Computed values

Compound; Symmetry; System; Theory; RPA adsorption energy of H [eV]
Ta2GaC MAX phase; P63/mmc; (0001) surface, sites: 1; RPA, on RPBE's structures; -1.10